Relaxed structures from a DFT study of Cr on Ge's site at the 30° Shockley partial in Ge (Fd-3m)

They can include metastable forms and reference structures, such as a clean host or a free molecule. Learned potentials proposed many of the starting structures, and made any amorphous part.

The defect in the dipole's cell (CrGe575, net moment 2 μB), relaxed in r2SCAN:
576
Lattice="21.4749 -19.7064 0.976 20.3655 19.7064 -0.8394 0 0 16.0607" pbc="T T T"
Ge 12.515 9.42 -0.335
Ge 28.771 10.254 -0.285
Ge 17.226 6.144 -0.161
Ge 26.495 6.965 -0.192
Ge 26.471 9.415 -0.199
Ge 14.855 10.234 -0.213
Ge 14.881 12.704 -0.189
Ge 21.946 2.861 -0.051
Ge 17.281 3.686 -0.092
Ge 24.25 3.683 -0.076
Ge 24.191 6.138 -0.135
Ge 19.548 6.958 -0.133
Ge 19.527 9.416 -0.148
Ge 21.846 10.235 -0.145
Ge 21.853 12.693 -0.115
Ge 17.22 13.516 -0.123
Ge 24.168 13.515 -0.143
Ge 24.204 15.972 -0.076
Ge 17.28 15.977 -0.045
Ge 19.62 16.808 -0.022
Ge 19.75 -0.416 0.089
Ge 15.201 0.404 0.074
Ge 22.049 0.406 0.067
Ge 12.936 -0.429 0.154
Ge 12.971 -2.9 0.286
Ge 26.895 -2.858 0.276
Ge 29.329 -6.95 0.428
Ge 10.747 -6.301 0.458
Ge 31.665 -6.095 0.529
Ge 10.741 -3.894 0.458
Ge 31.669 -3.598 0.471
Ge 8.41 -7.021 0.582
Ge 6.141 -2.894 0.701
Ge 34.04 -2.835 0.88
Ge 6.202 -0.409 0.877
Ge 3.946 0.428 0.976
Ge 41.292 -0.425 1.109
Ge 39.008 0.417 1.17
Ge 4.231 2.887 1.202
Ge 34.26 -0.386 1.346
Ge 6.6 3.687 1.282
Ge 6.647 6.155 1.369
Ge 34.535 3.762 1.48
Ge 34.575 6.202 1.532
Ge 8.996 6.939 1.581
Ge 11.347 10.266 1.643
Ge 32.214 2.992 1.685
Ge 13.713 6.135 1.749
Ge 29.952 7.004 1.659
Ge 29.941 9.445 1.69
Ge 9.6 -0.653 1.794
Ge 11.435 2.81 1.754
Ge 13.755 3.669 1.834
Ge 27.658 6.151 1.807
Ge 16.042 6.957 1.83
Ge 16.03 9.421 1.809
Ge 25.313 10.23 1.818
Ge 25.313 12.68 1.844
Ge 18.46 2.862 1.941
Ge 25.404 2.872 1.947
Ge 20.772 3.68 1.945
Ge 27.69 3.695 1.851
Ge 20.714 6.137 1.885
Ge 23.027 6.956 1.872
Ge 23.003 9.41 1.859
Ge 18.359 10.236 1.856
Ge 18.375 12.698 1.888
Ge 20.701 13.518 1.903
Ge 30.104 -0.447 2.044
Ge 25.555 0.414 2.023
Ge 20.752 15.977 1.978
Ge 23.074 16.808 1.956
Ge 16.289 -0.42 2.135
Ge 23.256 -0.417 2.064
Ge 11.749 0.383 2.134
Ge 18.589 0.408 2.094
Ge 18.76 -16.817 2.189
Ge 21.084 -15.986 2.169
Ge 21.135 -13.527 2.245
Ge 21.069 -3.691 2.211
Ge 16.422 -2.876 2.226
Ge 23.381 -2.872 2.216
Ge 16.519 -12.691 2.301
Ge 23.462 -12.709 2.262
Ge 16.521 -10.24 2.329
Ge 23.479 -10.247 2.296
Ge 18.833 -9.421 2.29
Ge 25.808 -9.435 2.345
Ge 18.812 -6.966 2.279
Ge 25.797 -6.971 2.326
Ge 14.172 -6.165 2.345
Ge 21.125 -6.147 2.269
Ge 14.129 -3.711 2.292
Ge 28.087 -3.686 2.327
Ge 28.126 -6.152 2.408
Ge 9.582 -3.01 2.433
Ge 30.419 -2.862 2.427
Ge 32.235 0.638 2.353
Ge 30.492 -10.281 2.513
Ge 11.894 -9.461 2.452
Ge 11.881 -7.022 2.477
Ge 32.844 -6.954 2.575
Ge 7.255 -6.216 2.61
Ge 7.277 -3.777 2.654
Ge 35.192 -6.167 2.784
Ge 7.578 0.375 2.801
Ge 35.238 -3.699 2.868
Ge 37.607 -2.896 2.947
Ge 2.829 -0.426 2.977
Ge 0.545 0.416 3.037
Ge 37.892 -0.437 3.171
Ge 35.634 0.397 3.269
Ge 7.8 2.824 3.271
Ge 35.682 2.884 3.435
Ge 10.176 6.08 3.626
Ge 33.423 7.01 3.56
Ge 10.172 3.583 3.687
Ge 31.085 3.88 3.676
Ge 31.086 6.288 3.68
Ge 12.511 6.936 3.728
Ge 12.516 9.421 3.682
Ge 28.788 10.236 3.729
Ge 26.501 6.974 3.824
Ge 26.476 9.425 3.815
Ge 14.853 10.239 3.804
Ge 14.874 12.711 3.832
Ge 14.95 2.853 3.886
Ge 28.852 2.893 3.859
Ge 17.273 3.678 3.926
Ge 24.236 3.687 3.948
Ge 17.219 6.138 3.856
Ge 24.197 6.141 3.879
Ge 19.541 6.956 3.883
Ge 19.525 9.415 3.867
Ge 21.845 10.236 3.869
Ge 21.859 12.695 3.898
Ge 17.214 13.518 3.899
Ge 24.178 13.516 3.869
Ge 24.225 15.975 3.934
Ge 28.907 0.418 3.999
Ge 21.94 2.86 3.968
Ge 17.266 15.979 3.981
Ge 19.604 16.808 4
Ge 19.796 -0.415 4.091
Ge 26.642 -0.415 4.082
Ge 15.075 0.401 4.123
Ge 22.094 0.406 4.069
Ge 22.216 -16.817 4.169
Ge 17.622 -15.981 4.216
Ge 24.557 -15.987 4.194
Ge 17.595 -3.696 4.233
Ge 24.56 -3.697 4.248
Ge 19.897 -2.87 4.207
Ge 12.768 -0.455 4.233
Ge 17.666 -13.524 4.288
Ge 24.617 -13.526 4.274
Ge 19.982 -12.703 4.262
Ge 26.957 -12.716 4.342
Ge 19.991 -10.244 4.294
Ge 15.365 -9.423 4.347
Ge 22.311 -9.427 4.3
Ge 15.345 -6.973 4.34
Ge 22.291 -6.969 4.286
Ge 24.613 -6.155 4.316
Ge 17.65 -6.15 4.287
Ge 12.972 -2.903 4.309
Ge 26.875 -2.864 4.291
Ge 13.066 -10.266 4.427
Ge 26.984 -10.247 4.368
Ge 29.333 -6.953 4.444
Ge 29.324 -9.436 4.491
Ge 10.7 -6.173 4.482
Ge 31.676 -6.111 4.549
Ge 10.684 -3.71 4.49
Ge 31.695 -3.623 4.493
Ge 8.407 -7.022 4.598
Ge 6.185 -2.924 4.707
Ge 6.399 -0.457 4.823
Ge 34.079 -2.861 4.878
Ge 4.098 0.408 4.939
Ge 32.309 0.637 4.918
Ge 41.226 -0.425 5.17
Ge 38.939 0.414 5.243
Ge 4.254 2.877 5.204
Ge 34.446 -0.425 5.251
Ge 6.615 3.678 5.277
Ge 6.656 6.149 5.373
Ge 34.579 3.777 5.467
Ge 34.588 6.213 5.541
Ge 32.284 2.991 5.583
Ge 9.002 6.937 5.592
Ge 29.952 7.015 5.731
Ge 29.941 9.452 5.733
Ge 11.347 10.264 5.662
Ge 11.404 2.792 5.785
Ge 13.702 6.123 5.769
Ge 27.66 6.156 5.823
Ge 16.034 6.949 5.846
Ge 16.028 9.415 5.822
Ge 25.311 10.228 5.835
Ge 30.265 -0.368 5.927
Ge 13.738 3.651 5.855
Ge 27.7 3.702 5.875
Ge 20.715 6.138 5.898
Ge 23.027 6.957 5.885
Ge 23.001 9.41 5.873
Ge 18.359 10.231 5.871
Ge 18.38 12.692 5.899
Ge 25.307 12.677 5.865
Ge 20.706 13.517 5.914
Ge 18.46 2.862 5.955
Ge 25.41 2.866 5.955
Ge 20.769 3.682 5.963
Ge 20.76 15.976 5.984
Ge 23.085 16.809 5.962
Ge 16.326 -0.422 6.101
Ge 23.226 -0.419 6.112
Ge 18.616 0.408 6.076
Ge 25.516 0.41 6.087
Ge 18.745 -16.817 6.21
Ge 21.072 -15.984 6.19
Ge 21.066 -3.691 6.229
Ge 16.427 -2.878 6.232
Ge 23.377 -2.873 6.234
Ge 21.13 -13.525 6.263
Ge 16.528 -12.683 6.31
Ge 23.457 -12.703 6.281
Ge 16.525 -10.234 6.344
Ge 23.479 -10.241 6.312
Ge 18.836 -9.418 6.308
Ge 18.811 -6.964 6.299
Ge 25.805 -6.961 6.339
Ge 21.123 -6.147 6.287
Ge 14.135 -3.714 6.312
Ge 28.103 -3.663 6.334
Ge 11.575 0.357 6.257
Ge 11.895 -9.464 6.439
Ge 25.811 -9.427 6.362
Ge 11.886 -7.028 6.44
Ge 14.178 -6.168 6.353
Ge 28.138 -6.135 6.419
Ge 30.437 -2.804 6.403
Ge 30.493 -10.283 6.528
Ge 32.84 -6.957 6.6
Ge 7.248 -6.222 6.63
Ge 9.549 -2.998 6.582
Ge 7.254 -3.785 6.702
Ge 35.184 -6.162 6.811
Ge 35.226 -3.692 6.906
Ge 2.898 -0.423 6.933
Ge 7.392 0.413 6.926
Ge 37.586 -2.888 6.974
Ge 0.612 0.417 7.006
Ge 37.741 -0.418 7.237
Ge 9.529 -0.646 7.257
Ge 7.763 2.846 7.305
Ge 35.439 0.447 7.352
Ge 35.65 2.915 7.463
Ge 10.166 6.084 7.646
Ge 33.431 7.012 7.574
Ge 10.153 3.59 7.709
Ge 31.157 3.7 7.679
Ge 31.138 6.163 7.69
Ge 12.506 6.935 7.746
Ge 12.516 9.418 7.697
Ge 28.772 10.255 7.745
Ge 26.494 6.964 7.837
Ge 26.473 9.414 7.829
Ge 14.855 10.233 7.818
Ge 14.882 12.703 7.842
Ge 14.965 2.852 7.899
Ge 28.87 2.892 7.873
Ge 17.279 3.686 7.941
Ge 17.225 6.144 7.87
Ge 24.189 6.14 7.895
Ge 19.547 6.959 7.899
Ge 19.526 9.417 7.883
Ge 21.845 10.236 7.886
Ge 21.852 12.694 7.916
Ge 17.221 13.515 7.907
Ge 24.167 13.517 7.886
Ge 29.076 0.444 7.954
Ge 21.943 2.859 7.982
Ge 24.244 3.686 7.955
Ge 17.282 15.977 7.985
Ge 24.204 15.974 7.954
Ge 19.621 16.808 8.008
Ge 19.748 -0.417 8.12
Ge 26.767 -0.41 8.065
Ge 15.201 0.404 8.105
Ge 22.047 0.404 8.098
Ge 22.233 -16.817 8.173
Ge 17.61 -15.982 8.24
Ge 24.571 -15.989 8.196
Ge 19.89 -2.871 8.224
Ge 12.936 -0.43 8.185
Ge 17.659 -13.523 8.306
Ge 24.624 -13.528 8.281
Ge 19.978 -12.703 8.28
Ge 19.993 -10.244 8.31
Ge 22.313 -9.424 8.316
Ge 22.298 -6.965 8.301
Ge 17.64 -6.149 8.305
Ge 24.621 -6.148 8.33
Ge 17.587 -3.693 8.251
Ge 24.569 -3.688 8.261
Ge 12.971 -2.9 8.317
Ge 26.891 -2.863 8.302
Ge 26.965 -12.723 8.351
Ge 26.986 -10.251 8.38
Ge 13.05 -10.247 8.444
Ge 15.36 -9.428 8.363
Ge 15.334 -6.977 8.358
Ge 29.324 -9.434 8.505
Ge 29.328 -6.949 8.459
Ge 10.748 -6.301 8.488
Ge 10.741 -3.895 8.488
Ge 31.668 -3.594 8.5
Ge 8.41 -7.021 8.612
Ge 31.664 -6.092 8.561
Ge 6.141 -2.894 8.731
Ge 34.04 -2.835 8.909
Ge 6.202 -0.408 8.908
Ge 3.946 0.429 9.006
Ge 41.294 -0.426 9.139
Ge 39.01 0.417 9.199
Ge 4.23 2.887 9.232
Ge 6.6 3.687 9.312
Ge 34.261 -0.385 9.373
Ge 6.646 6.155 9.399
Ge 34.562 3.77 9.517
Ge 34.583 6.209 9.564
Ge 8.996 6.939 9.612
Ge 32.257 3.001 9.738
Ge 29.959 7.013 9.697
Ge 29.943 9.451 9.721
Ge 11.347 10.267 9.673
Ge 9.6 -0.652 9.824
Ge 11.435 2.81 9.785
Ge 13.713 6.134 9.78
Ge 27.668 6.159 9.832
Ge 16.03 9.421 9.84
Ge 25.312 10.234 9.844
Ge 13.755 3.669 9.866
Ge 27.712 3.705 9.886
Ge 20.714 6.137 9.915
Ge 16.042 6.958 9.861
Ge 23.026 6.957 9.903
Ge 23.003 9.411 9.889
Ge 18.359 10.237 9.887
Ge 18.375 12.698 9.918
Ge 25.313 12.683 9.873
Ge 20.701 13.518 9.934
Ge 18.461 2.862 9.972
Ge 25.421 2.868 9.963
Ge 20.774 3.681 9.978
Ge 20.752 15.977 10.008
Ge 23.075 16.808 9.987
Ge 23.257 -0.416 10.095
Ge 30.092 -0.389 10.056
Ge 18.59 0.408 10.126
Ge 25.557 0.411 10.055
Ge 18.767 -16.816 10.213
Ge 21.088 -15.985 10.197
Ge 21.071 -3.689 10.241
Ge 23.383 -2.87 10.247
Ge 16.29 -0.419 10.166
Ge 11.749 0.383 10.165
Ge 21.137 -13.526 10.274
Ge 16.525 -12.686 10.331
Ge 23.463 -12.707 10.293
Ge 23.48 -10.246 10.326
Ge 18.836 -9.418 10.321
Ge 18.814 -6.964 10.309
Ge 21.127 -6.145 10.299
Ge 14.13 -3.71 10.322
Ge 16.423 -2.875 10.256
Ge 16.525 -10.236 10.359
Ge 25.81 -9.432 10.375
Ge 25.799 -6.968 10.355
Ge 14.173 -6.164 10.375
Ge 28.128 -6.145 10.438
Ge 28.086 -3.679 10.355
Ge 30.406 -2.818 10.434
Ge 32.243 0.645 10.387
Ge 30.492 -10.28 10.543
Ge 11.896 -9.459 10.483
Ge 11.882 -7.02 10.508
Ge 9.582 -3.009 10.463
Ge 32.844 -6.953 10.603
Ge 7.255 -6.215 10.639
Ge 7.277 -3.776 10.684
Ge 35.193 -6.166 10.814
Ge 7.578 0.375 10.832
Ge 35.239 -3.699 10.898
Ge 37.609 -2.897 10.976
Ge 2.83 -0.425 11.007
Ge 0.545 0.416 11.067
Ge 37.895 -0.439 11.2
Ge 35.638 0.398 11.296
Ge 7.8 2.824 11.302
Ge 35.71 2.884 11.461
Ge 33.428 7.014 11.591
Ge 10.172 3.583 11.718
Ge 31.1 3.885 11.712
Ge 10.176 6.08 11.656
Ge 31.092 6.293 11.717
Ge 12.516 9.421 11.711
Ge 12.511 6.937 11.758
Ge 26.5 6.984 11.839
Ge 26.477 9.431 11.841
Ge 14.853 10.239 11.834
Ge 28.789 10.241 11.759
Ge 14.951 2.853 11.917
Ge 28.864 2.907 11.902
Ge 17.22 6.138 11.887
Ge 24.201 6.142 11.908
Ge 19.542 6.956 11.915
Ge 19.526 9.415 11.897
Ge 21.846 10.235 11.901
Ge 14.874 12.712 11.862
Ge 21.86 12.695 11.928
Ge 17.214 13.518 11.929
Ge 24.178 13.516 11.899
Ge 28.909 0.431 12.037
Ge 21.956 2.863 11.996
Ge 17.274 3.678 11.957
Ge 24.26 3.687 11.969
Ge 17.267 15.979 12.011
Ge 24.225 15.975 11.964
Ge 19.604 16.808 12.031
Ge 19.801 -0.412 12.123
Ge 26.646 -0.408 12.118
Ge 22.101 0.409 12.102
Ge 22.217 -16.817 12.199
Ge 17.643 -15.978 12.246
Ge 24.557 -15.987 12.224
Ge 19.9 -2.868 12.237
Ge 15.076 0.401 12.154
Ge 17.671 -13.522 12.318
Ge 24.618 -13.525 12.304
Ge 19.986 -12.7 12.292
Ge 19.993 -10.242 12.325
Ge 22.313 -9.425 12.33
Ge 22.294 -6.966 12.317
Ge 24.616 -6.152 12.346
Ge 17.652 -6.147 12.318
Ge 17.598 -3.693 12.264
Ge 24.563 -3.693 12.279
Ge 12.972 -2.902 12.339
Ge 26.878 -2.858 12.321
Ge 12.768 -0.455 12.263
Ge 26.958 -12.715 12.372
Ge 26.985 -10.245 12.397
Ge 15.368 -9.42 12.377
Ge 15.347 -6.97 12.37
Ge 13.069 -10.262 12.458
Ge 29.325 -9.432 12.521
Ge 29.334 -6.948 12.473
Ge 10.701 -6.171 12.512
Ge 10.684 -3.709 12.521
Ge 31.691 -3.603 12.504
Ge 8.407 -7.018 12.628
Ge 31.674 -6.099 12.571
Ge 6.185 -2.924 12.737
Ge 34.079 -2.856 12.905
Ge 6.4 -0.457 12.854
Ge 4.098 0.408 12.97
Ge 32.315 0.639 12.953
Ge 41.226 -0.426 13.2
Ge 4.253 2.877 13.236
Ge 34.45 -0.422 13.279
Ge 38.939 0.414 13.273
Ge 6.615 3.678 13.307
Ge 6.656 6.149 13.403
Ge 34.611 3.781 13.487
Ge 32.32 2.997 13.605
Ge 34.593 6.216 13.572
Ge 9.002 6.938 13.622
Ge 11.346 10.268 13.689
Ge 11.404 2.792 13.815
Ge 13.702 6.123 13.799
Ge 27.655 6.181 13.843
Ge 29.952 7.023 13.763
Ge 29.944 9.459 13.763
Ge 13.738 3.651 13.885
Ge 27.738 3.74 13.922
Ge 20.718 6.138 13.927
Ge 16.035 6.949 13.877
Ge 23.03 6.955 13.916
Ge 16.028 9.415 13.852
Ge 23.002 9.409 13.903
Ge 18.359 10.231 13.901
Ge 25.312 10.227 13.864
Ge 18.38 12.692 13.93
Ge 25.307 12.676 13.895
Ge 20.706 13.516 13.945
Ge 30.269 -0.372 13.958
Ge 18.466 2.863 13.983
Ge 25.441 2.883 13.988
Ge 20.776 3.682 13.989
Ge 20.761 15.976 14.015
Ge 23.086 16.809 13.993
Ge 16.328 -0.421 14.131
Ge 23.238 -0.411 14.146
Ge 18.618 0.409 14.106
Ge 25.53 0.424 14.125
Ge 18.75 -16.818 14.244
Ge 21.076 -15.985 14.223
Ge 21.131 -13.525 14.294
Ge 16.533 -12.68 14.341
Ge 23.458 -12.702 14.312
Ge 23.48 -10.24 14.342
Ge 18.838 -9.415 14.338
Ge 18.813 -6.961 14.329
Ge 21.126 -6.144 14.317
Ge 14.137 -3.712 14.343
Ge 21.07 -3.687 14.26
Ge 16.428 -2.876 14.263
Ge 23.382 -2.868 14.266
Ge 11.575 0.356 14.287
Ge 16.527 -10.231 14.374
Ge 25.812 -9.426 14.393
Ge 25.806 -6.959 14.369
Ge 14.18 -6.166 14.383
Ge 28.139 -6.133 14.45
Ge 28.103 -3.658 14.366
Ge 30.44 -2.811 14.43
Ge 11.898 -9.46 14.469
Ge 11.887 -7.024 14.471
Ge 30.494 -10.282 14.557
Ge 32.839 -6.952 14.624
Ge 9.549 -2.999 14.612
Ge 7.248 -6.222 14.661
Ge 7.254 -3.785 14.733
Ge 35.183 -6.16 14.84
Ge 35.224 -3.69 14.935
Ge 37.585 -2.887 15.004
Ge 2.898 -0.423 14.964
Ge 0.612 0.417 15.037
Ge 7.392 0.413 14.956
Ge 9.529 -0.647 15.288
Ge 37.74 -0.418 15.267
Ge 7.764 2.846 15.336
Ge 35.438 0.447 15.384
Ge 35.649 2.914 15.496
Ge 31.127 3.682 15.649
Ge 33.429 7.013 15.603
Ge 10.154 3.59 15.739
Ge 10.167 6.084 15.675
Ge 31.137 6.151 15.716
Ge 12.506 6.937 15.775
Ge 14.966 2.853 15.928
Cr 28.855 2.851 15.917
Ge 29.134 0.415 16.033
Ge 26.792 -0.394 16.101
Ge 22.232 -16.817 16.207
Ge 24.571 -15.989 16.228
Ge 17.609 -15.983 16.273
Ge 17.658 -13.524 16.337
Ge 24.624 -13.528 16.312
Ge 19.978 -12.703 16.311
Ge 19.993 -10.243 16.341
Ge 22.314 -9.424 16.346
Ge 22.299 -6.963 16.331
Ge 17.64 -6.148 16.335
Ge 17.588 -3.692 16.281
Ge 24.57 -3.685 16.293
Ge 19.891 -2.87 16.254
Ge 26.965 -12.724 16.381
Ge 26.986 -10.251 16.41
Ge 15.361 -9.427 16.393
Ge 15.334 -6.976 16.389
Ge 24.623 -6.148 16.36
Ge 13.049 -10.245 16.473
Ge 29.324 -9.435 16.535
